At the PBEsol+DMFT level, NiMnBaP2 (space group I-4m2) shows a largest lasting magnetic moment of any d shell in the paramagnetic regime of 0.611 μB and a largest unscreened (instantaneous) d-shell local moment of 2.085 μB.